With AM05, we obtain for MoGeSi (space group Pnma, no. 62) (under biaxial strain of +2.4% in the (001) plane) a mean density of states in a window of roughly ±0.4 eV centred on E_F of 0.121 states/eV per atom.